LaRhGa3 [I4mm] / DFT (r2SCAN) / formation energy: -0.77 eV/atom
K3AgSe2 [R-3c] / r²SCAN+rVV10 / mean Bader basin volume (K): 24.1 Å³ / mean Bader basin volume (Ag): 35.0 Å³ / mean Bader basin volume (Se): 48.3 Å³
tetragonal Al4Ti2Zr [I4/mmm] / DFT (r2SCAN) / bulk modulus: 117 GPa
orthorhombic Ru2GeSb [Pmc21] / DFT (r2SCAN) / unscreened plasma energy of free electrons: 2.31 eV / least unscreened plasma energy over polarisations: 1.42 eV / lowest plasmon: 20.02 eV / interband onset: 0.37 eV / sunlight absorbed by an opaque piece: 53 % / daylight through a 10 nm film: 22 %
orthorhombic CoC4N2H4Cl2 [Cmmm] / r²SCAN+rVV10 shifted to the HSE06 gap / onset of direct absorption at 1 per μm: 3.11 eV / theoretical onset above band gap: 0.19 eV / onset of direct absorption at 10 per μm: 3.30 eV / direct absorption at 589 nm: 0.00 per μm / efficiency of an ideal solar cell 0.5 μm thick by direct absorption: 3.1 %
tetragonal Ga4InBa2Ge3 [P-4m2] / DFT (r2SCAN) / states at the Fermi level: 0.25 per eV per atom
orthorhombic Al3Co5 [Cmmm] / DFT (r2SCAN) / width of hyperbolic range: 0.00 eV / mean interband ε2 from 800 to 2500 nm: 26
orthorhombic HfCs2S3 [Cmcm] / r²SCAN+rVV10 / mean electron effective mass: 0.73 m_e